Simulation summary

1. Ca2Hf2Ge2O9Cl (space group P1), middle pair: r2SCAN minimum distance between the two chlorine atoms 3.735 Å
2. Zr2Sn4S5ClSe6 (space group Pm), close pair: r²SCAN+D3(BJ) minimum distance between the two chlorine atoms 3.767 Å